First-principles data

According to AK13, As₂OSe₂ in C2/m, No. 12 has a hole mass (harmonic mean over directions) of 0.767 m_e. At the r2SCAN+rVV10 level, Cu₃VSSe₃ in R3m, No. 160 shows a hole mass (harmonic mean over directions) of 0.572 m_e. According to DFT (LDA), scandium orthoaluminate in P2₁/m, No. 11 (remark: doubtful) has a hole mass (harmonic mean over directions) of 2.241 m_e. According to r2SCAN+D3(BJ), BeCdGeS₂O₂ in C2, No. 5 has a hole mass (harmonic mean over directions) of 0.736 m_e. At the DFT-HSE06 level, the calcium indium chromium fluoride CaInCrF₆ in P312, No. 149 shows a hole mass (harmonic mean over directions) of 2.268 m_e and a largest spin moment on one atom of 2.589 μB. At the v2-sregTM level, NaGeAs in P63mc shows a hole mass (harmonic mean over directions) of 0.359 m_e. At the rSCAN level, GaAlBP₃ in P3m1, No. 156 shows a hole mass (harmonic mean over directions) of 0.276 m_e. According to TASK, MgCd4ZnS6 in P3m1 has a hole mass (harmonic mean over directions) of 0.612 m_e. At the DFT-r2SCAN level, the magnesium cadmium zinc selenide Mg₃CdZn₂Se₆ in P1, No. 1 shows a hole mass (harmonic mean over directions) of 0.412 m_e, a highest zone-centre vibration of the computed cell of 298.0 cm⁻¹ and an energy of mixing from Mg2ZnSe3 and Cd2ZnSe3 in the Cc structure of 0.224 meV/atom. According to DFT-PBEsol, Ba₂Sr₂SSe₃ in Pmmm, No. 47 has a hole mass (harmonic mean over directions) of 0.462 m_e, a shear modulus (Hill average) of 26.29 GPa, a Young's modulus (Hill average) of 65.79 GPa, a highest zone-centre vibration of the computed cell of 210.0 cm⁻¹, an energy of mixing from Ba4SSe3 and Sr4SSe3 in the Pmmm structure of 23.33 meV/atom and a Poisson's ratio (Hill average) of 0.251. According to r2SCAN+D3(BJ), SrPdO3 in P6322 has a hole mass (harmonic mean over directions) of 2.576 m_e. At the DFT-r2SCAN level, the thallium silver bismuth chloride Tl₂AgBiCl₆ in Fm-3m, No. 225 shows a hole mass (harmonic mean over directions) of 0.420 m_e.